| crystal | symmetry | system | functional | remark | result |
|---|---|---|---|---|---|
| cubic SrVO3 | Pm-3m | no spin | LAK | - | electronic DOS in a window of about ±0.4 eV centered on the Fermi energy 0.354 states/eV per atom; energy relative to the solution obtained from ferromagnetic initial spins 117.1 meV per V atom |
| GeSiO4 | P21/c, #14 | +1% strain along the [100] axis, no transverse cell relaxation | rigid-ion Morse (force field) | - | strain-induced change in total energy 1.351 meV/atom; uniaxial stress (+ tensile, − compressive) 4.682 GPa |
| Nb2Hf3C5 | R-3m, #166 | biaxial ε∥ = +2.4%, (0001) plane | MACE-MPA-0 (machine-learned potential) | - | mean atomic volume 12.5 A^3/atom |
| Cd4Be2S3Se3 | P3m1 | - | hybrid DFT (HSE06) | - | calculated lowest direct bandgap 2.021 eV |
| CdBeSSe | P3m1 | - | hybrid DFT (HSE06) | - | calculated lowest direct bandgap 1.958 eV |
| Sn2GeSiO8 | Cmmm, #65 | biaxial ε∥ = -1%, (010) plane | DFT (PBE) | - | calculated lowest direct bandgap 1.540 eV |
| TiSi3O8 | P-4m2, #115 | Pmm2 ordering | r2SCAN+D3(BJ)-ATM | - | calculated E_gap 4.73 eV |
| MoWO6 | - | two-dimensional structure, uniaxially strained in-plane by -2%, normal to a shortest lattice vector | DFT (PBEsol) | doubtful | electron affinity (EA) 7.88 eV |
| TiHfN2 | P-3m1, #164 | - | DFT (PBE) | - | mean atomic volume 11.1 A^3/atom |
| AlAgOSe | Pmm2, #25 | P = 1 GPa | PBE+D3(BJ) | - | cell length a 2.893 Å; unit-cell parameter b 5.135 Å; c 6.150 Å; mass density 4.178 g/cc; average nearest-neighbor distance 2.160 Å; shortest Ag–X distance (X in the first shell) 2.604 Å |
| stishovite (silica) | P42/mnm, #136 | +2.25% shear, axes [110] and [001] | non-SCC DFTB (tight binding) | - | strain-induced change in total energy 3.330 meV/atom; tangential stress 6.340 GPa |
| V3PdCu3Mg | P4mm | +2.4% biaxial strain in the (001) plane, other dimensions held | DFT (PBE) | doubtful: the average over energy may be far from the value at the Fermi level itself, and can even change the other way | electronic DOS in a window of about ±0.2 eV centered on the Fermi energy 0.604 states/eV per atom |
| ScInN2 | Cm, #8 | - | DFT (PBEsol) | - | min. optical phonon freq. at Γ (imag. as negative) 97.13 cm⁻¹; mean electronic dielectric constant ε∞ 6.840 |
| In4PAsSb2 | P3m1, #156 | biaxial ε∥ = -0.75%, (0001) plane | DFT (r2SCAN) | - | mean atomic volume 30.7 A^3/atom |
| Ag3NaI4 | P-43m, #215 | biaxial ε∥ = +1.5%, (001) plane | GFN1-xTB (tight binding) | - | harmonic average of the effective mass of holes over crystal directions 0.768 m_e; strain-induced change in total energy 1.220 meV/atom; mean biaxial stress (tension positive) 0.341 GPa |
| AlAgCoRu | F-43m, #216 | with the lattice vectors of RuRhAgAl | DFT (PBEsol) | - | electronic DOS in a window of about ±0.2 eV centered on the Fermi energy 1.089 states/eV per atom; average electron speed at the Fermi level 2.463 10⁵ m/s; spin polarization near EF -63.29 %; maximum local spin moment 1.365 Bohr magnetons |